Compound	Symmetry	Functional	Heat of formation [eV atom⁻¹]
rhombohedral Ca₂Pd₃Sb (calcium palladium antimonide)	#166	GGA-PBEsol	-0.80